Calculated properties

crystal  space group  case  method  result
Nb2MoAu  Fm-3m  -  PBEsol  lowest optical phonon at the zone centre (negative if imaginary) 121.3 cm⁻¹
ScHfSbO6  P312  -  r2SCAN  lowest optical phonon at the zone centre (negative if imaginary) 71.33 cm⁻¹; mean electronic relative permittivity 4.212; long-wavelength refractive index (mean over directions) 2.052; birefringence (extraordinary less ordinary index) -0.156
orthorhombic Ni$_{2}$SnTa$_{2}$  Cmmm  same cell size and shape as Zr$_{2}$Ni$_{2}$Sn  r2SCAN  lowest optical phonon at the zone centre (negative if imaginary) 48.78 cm⁻¹
rhombohedral ordered CdS$_{0.2}$Se$_{0.8}$  R3m  -  PET-OMat-S (machine-learned potential)  lowest optical phonon at the zone centre (negative if imaginary) 24.83 cm⁻¹